According to r2SCAN with HSE06 band edges, Cl on O's site in scheelite-type SrMoO4 (space group I41/a) has a ZPL position for hole capture by a center of charge 0 of 3.43 eV, a relaxation energy E$_{rel}$ (hole capture, initial charge 0) of 0.84 eV, an average phonon energy ⟨ħω⟩ for hole trapping at a defect of charge 0 of 82 meV, a Huang–Rhys factor S (lower bound, hole capture, q = 0) of 10.3, a classical energy barrier for hole capture by multiphonon emission at charge 0 of 1.99 eV and a free-to-bound emission peak (radiative hole capture, initial q = 0) of 2.59 eV.

According to r2SCAN with HSE06 band edges, N$_\text{O}$ in alpha-ZnP$_{2}$O$_{6}$ (site 8f at 0.15 0.49 0.46) (remark: further charges may be stable) has a ZPL energy for electron capture by the 0 charge state of 4.61 eV, a relaxation energy E$_{rel}$ (electron capture, initial charge 0) of 1.40 eV, an average vibrational quantum for electron capture by a centre of charge 0 of 97 meV, a S (Huang–Rhys, lower bound) for e⁻ capture at q = 0 of 14.4, a classical activation energy for non-radiative electron capture by a centre of charge 0 of 1.84 eV and a luminescence band maximum for radiative capture of an electron by the defect with charge 0 of 3.21 eV.

According to r2SCAN+rVV10 with HSE06 band edges, Mg$_\text{Sb}$ in Sb$_{2}$S$_{6}$O$_{21}$ (space group P$\bar{1}$) (site 2i at 0.24 0.08 0.74) (remark: further charges may be stable) has a ZPL energy for electron capture by the 0 charge state of 3.99 eV, a relaxation energy E$_{rel}$ (electron capture, initial charge 0) of 1.63 eV, an average vibrational quantum for electron capture by a centre of charge 0 of 71 meV, a classical activation energy for non-radiative electron capture by a centre of charge 0 of 0.86 eV, a luminescence band maximum for radiative capture of an electron by the defect with charge 0 of 2.36 eV and a luminescence band width at 300 K for capture of an electron by the defect with charge 0 of 0.85 eV.

According to r2SCAN+rVV10 with HSE06 band edges, F$_\text{Te}$ in Ag$_{2}$SnTeS$_{2}$ (space group Imm2) has a ZPL energy for electron capture by the +1 charge state of 0.50 eV, a relaxation energy E$_{rel}$ (electron capture, initial charge +1) of 0.34 eV, an average vibrational quantum for electron capture by a centre of charge +1 of 15 meV, a S (Huang–Rhys, lower bound) for e⁻ capture at q = +1 of 22.8 and a classical activation energy for non-radiative electron capture by a centre of charge +1 of 0.02 eV.

According to r2SCAN with HSE06 band edges, V$_\text{Sn}$ in Ti$_{2}$Pt$_{2}$SnSi (space group Pm) (site 1b at 0.37 0.5 0.62) (remark: further charges may be stable) has a ZPL position for hole capture by a center of charge -1 of 0.76 eV, a relaxation energy E$_{rel}$ (hole capture, initial charge -1) of 0.12 eV, an average phonon energy ⟨ħω⟩ for hole trapping at a defect of charge -1 of 22 meV, a Huang–Rhys factor S (lower bound, hole capture, q = -1) of 5.4, a classical energy barrier for hole capture by multiphonon emission at charge -1 of 0.86 eV and a free-to-bound emission peak (radiative hole capture, initial q = -1) of 0.64 eV.

At the r2SCAN with HSE06 band edges level, Al$_\text{Ge}$ in Ga$_{2}$GeO$_{5}$ (space group Cmcm) (remark: further charges may be stable) shows a ZPL energy for electron capture by the 0 charge state of 3.16 eV, a relaxation energy E$_{rel}$ (electron capture, initial charge 0) of 1.37 eV, an average vibrational quantum for electron capture by a centre of charge 0 of 60 meV, a S (Huang–Rhys, lower bound) for e⁻ capture at q = 0 of 22.9, a classical activation energy for non-radiative electron capture by a centre of charge 0 of 0.58 eV and a luminescence band maximum for radiative capture of an electron by the defect with charge 0 of 1.79 eV.

According to r2SCAN with HSE06 band edges, Li$_\text{Hg}$ in Mg$_{2}$HgCdS$_{4}$ (space group I$\bar{4}$2m) has a ZPL energy for electron capture by the 0 charge state of 1.99 eV, a relaxation energy E$_{rel}$ (electron capture, initial charge 0) of 0.83 eV, an average vibrational quantum for electron capture by a centre of charge 0 of 26 meV, a S (Huang–Rhys, lower bound) for e⁻ capture at q = 0 of 32.2, a classical activation energy for non-radiative electron capture by a centre of charge 0 of 0.41 eV and a luminescence band maximum for radiative capture of an electron by the defect with charge 0 of 1.16 eV.

According to r2SCAN with HSE06 band edges, Zn vacancy in HgZn2S3 (space group Fdd2) (site 8a at 0 0 0.5) (remark: further charges may be stable) has a ZPL energy for electron capture by the +2 charge state of 1.25 eV, a relaxation energy E$_{rel}$ (electron capture, initial charge +2) of 1.29 eV, an average vibrational quantum for electron capture by a centre of charge +2 of 17 meV, a S (Huang–Rhys, lower bound) for e⁻ capture at q = +2 of 78.4 and a classical activation energy for non-radiative electron capture by a centre of charge +2 of 0.00 eV.